When an atomic H adsorbate on the (111)-oriented surface of cubic Pt (Fm-3m) (unreconstructed, with the B step (close-packed, with a triangular microfacet), on the vicinal (332) surface with terraces 12.8 Å wide, one H per 8.3 Å of step, with H at the step, bonded to 1 Pt of the step's edge and 2 Pt of the step's foot) is calculated with GGA-PBEsol (remark: not checked against measurements; on a coarse k-mesh; may be a saddle), the energy relative to the most stable step site is 0.29 eV.

We ran HSE06 ΔSCF on r2SCAN+rVV10 geometries on a C atom (in C2H5S; bonded to 3 H and C) of the adsorbed product of the step OH* + EtSH → SEt* + H2O on hydroxylated monoclinic ZrO2(-111), with 4.5 bridging OH per nm² (coverage 0.75 per nm²) (remark: not checked against measurements; the product may have lower forms) and found that its Eb(C 1s) − Eb(1s of C bonded to 3 H and C in gaseous EtSH) is -1.67 eV.